First-principles data

| formula | space group | functional | remark | net magnetic moment μ [Bohr magnetons per atom] |
|---|---|---|---|---|
| LaAcAl2O6 | Fm-3m | DFT (r2SCAN) | - | 0.00 |
| NaZr6C3O6 | P-31m | DFT (r2SCAN) | - | 0.00 |
| MgTi(BO3)2 | R-3 | DFT (r2SCAN) | - | 0.00 |
| Ni7Al6Si2 | R-3m | DFT (r2SCAN) | - | 0.00 |
| MnCo4Ni5 | Cmmm | DFT (r2SCAN) | - | 1.46 |
| Ca15Eu(O2)16 | Cm | DFT (r2SCAN) | the magnetic order is undecided | 0.15 |
| CsTl3Mo2O8 | P-3m1 | r2SCAN+rVV10 | - | 0.00 |
| Hg3W8S16 | P-3m1 | DFT (r2SCAN) | - | 0.00 |
| GdSBr | Pmmn | r2SCAN+rVV10 | - | 0.00 |
| Ba8Ru7O24 | R-3m | DFT (r2SCAN) | - | 0.00 |
| cubic TiS2 | Fd-3m | r2SCAN+rVV10 | - | 0.00 |
| MgBeSi2N4 | I-4 | DFT (r2SCAN) | - | 0.00 |